Q: What does r²SCAN give for ZrRu2Si [Fm-3m] (at 6 GPa)?
A: The theoretical electronic band gap is 0.44 eV.

Q: What does PBEsol+DMFT give for Hf2NiSi2 [Immm, #71]?
A: The theoretical electronic band gap is 0.00 eV.

Q: What does r²SCAN give for B2NP [P3m1, #156] (at 8 GPa)?
A: The theoretical electronic band gap is 0.42 eV.

Task: estimate the HSE result for Sr4GeS5 [I4, #79] (at 4 GPa).
Answer: theoretical electronic band gap 2.85 eV

Q: What does HSE give for ordered MgTe0.75Se0.25 [Pm-3m, #221]?
A: The theoretical electronic band gap is 1.04 eV.

Task: estimate the r²SCAN result for InGa3P2As2 [P3m1, #156].
Answer: theoretical electronic band gap 0.56 eV

Task: estimate the B3LYP result for Hf2GeS4Se2 [Cm, #8] (-1.5% uniaxial strain parallel to [010]).
Answer: theoretical electronic band gap 1.30 eV

Q: What does HSE give for MoW2N6 [C222, #21]?
A: The theoretical electronic band gap is 1.34 eV.

Q: What does optB88-vdW give for Hf3TaN3 [R3m]?
A: The theoretical electronic band gap is 0.00 eV.

Q: What does r2SCAN+SOC give for Ag5Al [P-62m]?
A: The theoretical electronic band gap is 0.00 eV.

Q: What does GGA-PBEsol give for ZrTiZnGa [I-4m2, #119]?
A: The theoretical electronic band gap is 0.00 eV.

Task: estimate the r²SCAN result for Fe2CoSi [F-43m, #216] (fixed Fe2CoGe cell).
Answer: theoretical electronic band gap 0.00 eV